{"compound": "bulk ScF3", "space_group": "Pm-3m", "system": "etch reaction ScF3(s) + 2 Hacac(g) → ScF(acac)2(g) + 2 HF(g)", "method": "r2SCAN+rVV10", "overall reaction energy per atom removed [eV]": 2.56}
{"compound": "Al5W", "space_group": "P6_322", "method": "GGA-PBEsol", "remark": "not checked against measurements", "squared Drude plasma energy (along a) [eV²]": 16.8, "squared Drude plasma energy (along c) [eV²]": 12.4}
{"compound": "the gas-phase reaction SnH3(OiPr) → SnH4 + Me2CO", "method": "PBE0-D3(BJ)", "remark": "not checked against measurements", "reaction enthalpy at 298 K [kJ/mol]": 61.5, "reaction entropy at 298 K and 1 bar [J/(mol K)]": 145}
{"compound": "initially bare Al(110), after adsorbing 6.7 H per nm²", "system": "reaction 1/2 H2(g) → H(surface), 0.90 nm² cell", "method": "r2SCAN+rVV10", "remark": "this method missed its lab check; a rebuilt layer, which a real surface needn't reach", "mean reaction energy (from zero up to this coverage) [eV]": -0.03, "mean reaction energy (from 4.4 per nm² up to this coverage) [eV]": -0.10}
{"compound": "IrO2(OH)⁻ formation through loss of neutral OH in DEA to gaseous IrO2(OH)2", "method": "PBE0-D3(BJ)//ωB97X-D3(BJ)", "remark": "not checked against measurements", "thermochemical threshold energy at 0 K [eV]": -0.53}
{"compound": "the gas-phase dissociative electron attachment e⁻ + NbF2Cl → NbF2 + Cl⁻", "method": "CCSD(T)//ωB97X-D3(BJ)", "remark": "not checked against measurements", "thermochemical threshold energy at 0 K [eV]": 0.81}
{"compound": "half-Heusler MgPtSb", "method": "PBEsol + Boltzmann transport with electron-phonon scattering", "remark": "the same calculation in r2SCAN missed its lab check", "phonon-limited resistivity at 295 K [μΩ cm]": 11.8, "electron mean free path at 295 K, as ρλ over the phonon-limited resistivity [nm]": 9.69}
{"compound": "ordinary near-interfacial Si-Si bond in atomistic model 2 of SiO2 on a Si(110) substrate", "system": "1.8 Å inside Si, measured from interface 2, 1 O + 3 Si bonded", "method": "TASK", "remark": "one site in one model; shallow levels aren't counted", "stable charge across the gap of Si [e]": 0.00}
{"compound": "the reaction MoO2I2(g) + H2(g) → Mo(s) + O2(g) + 2 HI(g)", "method": "RPBE//rev-vdW-DF2", "remark": "this method missed its lab check, putting depositions too far uphill", "electronic reaction energy [eV]": 5.55, "reaction free energy with each gas at 1 bar (200 °C) [eV]": 4.83, "reaction free energy with each gas at 1 bar (300 °C) [eV]": 4.70, "reaction free energy with each gas at 1 bar (400 °C) [eV]": 4.57}
{"compound": "zinc-blende GeSi", "space_group": "F-43m", "system": "silicon-site copper, under the most favourable growth conditions for the dopant, Δμ_Cu = -0.1 eV and Δμ_Si = 0 eV relative to the elemental phases", "method": "r2SCAN with HSE06 band edges", "remark": "the defect may not keep this charge in a larger cell; not checked against measurements", "formation energy with Fermi level at valence band top (charge -3) [eV]": 4.66}
{"compound": "Pd(111)/w-ZnO(0001)/Pd(111) capacitor in short circuit", "system": "8 cation monolayers numbered in the direction of the polarization, single-domain state, abrupt contacts to face-centred cubic Pd strained onto the film", "method": "r2SCAN+rVV10", "remark": "not checked against measurements", "mean cation Bader charge in cation plane 1 [e]": 1.26, "mean cation Bader charge in cation plane 2 [e]": 1.27, "mean cation Bader charge in cation plane 3 [e]": 1.27, "mean cation Bader charge in cation plane 4 [e]": 1.27, "mean cation Bader charge in cation plane 5 [e]": 1.27, "mean cation Bader charge in cation plane 6 [e]": 1.27}
{"compound": "substitutional fluorine impurity (F_O) in amorphous In-Ga-Zn-O of composition In:Ga:Zn = 1:2:1", "system": "Fermi level at Ec, reference states 1/2 F2 and 1/2 O2, first shell of the O site before defect formation: Ga 1.88 Å, Zn 2.03 Å, Zn 2.12 Å, In 2.32 Å", "method": "r²SCAN", "remark": "a learned potential made the glass; not checked against measurements; one site in one model; in a larger cell the conduction band may take its electrons; includes a lasting rearrangement of the glass", "formation energy (charge -1) [eV]": 0.58}
{"compound": "rutile SnO2", "space_group": "P4_2/mnm", "system": "tin-site silver, q = +1", "method": "r²SCAN", "remark": "such values missed their lab check, which had only other elements", "initial-state Sn 3d binding-energy shift from the perfect crystal (mean over 2 atoms 3.2 Å from the defect's centre) [eV]": 0.35, "initial-state Sn 3d binding-energy shift from the perfect crystal (mean over 3 atoms 3.7 Å from the defect's centre) [eV]": 0.32}
{"compound": "pseudomorphic Ni overlayer on W(110)", "method": "r2SCAN+rVV10", "lower principal misfit strain (positive if stretched) (against its own fcc (111)) [%]": 5.3, "higher principal misfit strain (positive if stretched) (against its own fcc (111)) [%]": 29.0, "biaxial misfit strain (positive if stretched) (against bcc (110) at the same volume per atom) [%]": 14.9}
{"compound": "the gas-phase reaction VCl4 + H2O → VCl3(OH) + HCl", "method": "ωB97M(2)//PBE0-D3(BJ)", "remark": "not checked against measurements; the barrier from the reactants' complex may be much higher", "activation enthalpy at 298 K (one step, from separated reactants) [kJ/mol]": 46.0}
{"compound": "AlN", "system": "aluminum-site vacancy next to nitrogen-site oxygen, charge -1, spin 1/2, about C1 symmetry, nucleus: Al with 4 N at 1.86 to 1.89 Å, 1.86 Å from the atom with the most spin", "method": "r2SCAN on HSE06 geometries", "remark": "the isotropic part lacks core polarization", "isotropic ²⁷Al hyperfine coupling a [MHz]": -28.8, "axial ²⁷Al hyperfine coupling b (A∥ = a + 2b) [MHz]": 1.13}
{"compound": "N vacancy close to the GaN(1-100)/SiO2 interface", "system": "0.6 Å into GaN from interface no. 2, site having 3 Ga and 1 Si atoms as bonding partners", "method": "TASK", "remark": "one site in one model; the defect moves or rebonds away from this site; includes a wider rearrangement of the stack; not converged with the cell's size; the same calculation in HSE06 missed its lab check", "transition level above valence band of GaN (+3/+1) [eV]": 1.10}
{"compound": "a C dangling bond (backed by three Si) near the interface of SiO2 on the polar faces of 4H-SiC", "system": "0.9 Å into the 4H-SiC from interface 2, the C face, (000-1), of 4H-SiC against SiO2", "method": "TASK", "remark": "one site in one model; one charge is only metastable; the same calculation in HSE06 failed its lab check", "transition level above valence band of 4H-SiC (+1/0) [eV]": -0.33}
{"compound": "coincidence interface of Al-terminated θ-CuAl2(001) with Ti(0001)", "system": "3:15 coincidence cell, rotation angle 15°, Ti strained by 0.1% and -3.6%", "method": "RPBE", "remark": "the same calculation in r2SCAN missed its lab check; an idealized interface; the partner is strained, as a thick film wouldn't be; the partner has distorted; the interface was relaxed in a higher electronic state; its electronic or magnetic state is unsure", "work of adhesion [J/m²]": 2.79, "work of separation (each face keeping its interfacial atoms) [J/m²]": 2.82}
{"compound": "wurtzite AlN:Y with 8.33% cation substitution and Y columns running along the c axis", "system": "zero stress, Al44Y4N48 supercell, homogeneous polarization switching via the layered hexagonal phase", "method": "LDA", "remark": "not checked against measurements", "switching barrier [meV per formula unit]": 242.9, "energy of the reversed state relative to the start, with the dopants left in place [meV per formula unit]": 0.0}
{"compound": "gas-phase dissociative ionization e⁻ + Ni(MeCp)F → NiF + MeCp⁺ + 2 e⁻", "method": "PBE0-D3(BJ)//ωB97X-D3(BJ)", "remark": "not checked against measurements; a ground state's spin is unsure", "thermochemical threshold energy at 0 K [eV]": 11.54}
{"compound": "CCH2CH2CCCH2CHC(a) → CCH2CH2CCCHCHC(a) + H(a) on the Ru(0001) facet", "method": "harmonic transition-state theory on RPBE//rev-vdW-DF2", "log10 of the forward rate constant in s⁻¹ (200 °C)": 6.4, "log10 of the forward rate constant in s⁻¹ (300 °C)": 7.6, "log10 of the forward rate constant in s⁻¹ (400 °C)": 8.5, "log10 of the backward rate constant in s⁻¹ (300 °C, per site at unit coverages)": 6.0}
{"compound": "(O2)_i in a-InZnO (In:Zn = 5:1)", "system": "charge -1, as a superoxide ion, with O bonded to In at 2.52 Å, and O bonded to In at 2.33 Å, In at 2.34 Å, In at 2.51 Å", "method": "r²SCAN", "remark": "a learned potential made the glass", "O-O bond length [Å]": 1.340, "highest harmonic wavenumber of the defect's atoms, with the host held [cm-1]": 1076, "mean Bader charge of that O [e]": -0.44}
{"compound": "SiF3⁻ formation through loss of neutral NH3 in DEA to gaseous SiF3(NH3)", "method": "r2SCAN-D4//ωB97X-D3(BJ)", "remark": "not checked against measurements", "thermochemical threshold energy at 0 K [eV]": -1.65}
{"compound": "non-crystalline In–Ga–Zn oxide with [In]:[Ga]:[Zn] = 1:3:6", "system": "Zn atom (bonded to 4 O; 2.97 Å from the defect) at interstitial H (charge -1; as H on metal; nearest metals Zn at 1.6 Å, Zn at 1.7 Å, Zn at 2.7 Å, Zn at 3.0 Å and Zn at 3.0 Å)", "method": "LAK on r2SCAN geometries", "remark": "such values missed their lab check; a learned potential made the glass; usually not the lowest form at this charge", "quadrupole coupling C_Q of ⁶⁷Zn [MHz]": 33.9}
{"compound": "NiSi", "space_group": "Pnma", "system": "unsupported nanowire of diameter 0.57 nm with its axis along [001], made, modeled as a periodic Ni6Si6 cell of 12 atoms", "method": "r²SCAN", "remark": "this method missed its lab check on elements' work functions; partly reconstructed from the ideal cut; magnetic here, unlike the bulk, perhaps spuriously", "work function [eV]": 4.49}
{"compound": "4H-SiC(0001), with one OH on each top Si atom", "system": "ordered monolayer of the silanetriol C12H28O3Si (O-H* + R-Si(OH)3 → O-Si(OH)2R* + H2O, R = dodecyl), coverage 4.07 molecules nm⁻², 1 per surface cell", "method": "r2SCAN+rVV10 on rev-vdW-DF2 geometries", "remark": "not checked against measurements; on the hexagonally stacked one of this polytype's two terraces; the silanes aren't cross-linked", "reaction energy per molecule (from the uncoated surface and the gas, negative if favourable) [eV]": -1.41}
{"compound": "Ge4Se3S", "space_group": "P-1", "system": "selenium-site arsenic, chemically ordered alloy, 2i site, 3 Ge neighbors, mean bond length 2.57 Å", "method": "DD-RSH-CAM", "remark": "this method missed its lab check", "highest stable charge [e]": 0.00, "lowest stable charge [e]": -1}
{"compound": "Al3Sc", "space_group": "Pm-3m", "system": "free-standing 0.46 nm diameter [111] nanowire, 7 atoms per repeat, as Al5Sc2, 300 K, current along the wire", "method": "PBEsol on rescaled r2SCAN geometries", "remark": "not checked against measurements; partly reconstructed from the ideal cut; its moments gain little, and may vanish with more k-points", "ballistic conductance (Fermi level shifted by -0.2 eV) [G₀]": 1.01, "ballistic conductance (Fermi level shifted by -0.1 eV) [G₀]": 1.02, "ballistic conductance (Fermi level shifted by +0.1 eV) [G₀]": 1.94, "ballistic conductance (Fermi level shifted by +0.2 eV) [G₀]": 1.74}
{"compound": "α-cristobalite SiO2(101) with 4.9 single silanols per nm², after adsorbing 0.6 HF per nm²", "system": "1.63 nm² cell", "method": "r2SCAN+rVV10", "number of broken back bonds in the cell": 0.0}
{"compound": "Sn-doped polar orthorhombic (Pca2_1) HfO2 with Sn on 3.12% of the cation sites and uncompensated vacancies on 1.56% of the O sites", "system": "cell and ions relaxed to zero stress, single Hf31SnO63 SQS cell", "method": "GGA-PBEsol", "remark": "not checked against measurements", "Hill bulk modulus [GPa]": 206, "Hill shear modulus [GPa]": 107}
{"compound": "free-standing HfO2 slab (parent phase: tetragonal P42/nmc, orientation: (001), cation layers: 2)", "system": "indexed in a 3.6 × 3.6 × 5.2 Å basis, double-sided H2O adsorption, 2 per side per 25 Å² cell", "method": "r2SCAN on r2SCAN+rVV10 geometries", "remark": "not checked against measurements; the film left that phase as it relaxed, and what it became depends on the search; sensitive to the arrangement of H", "magnitude of the difference between its faces' vacuum levels [eV]": 0.01}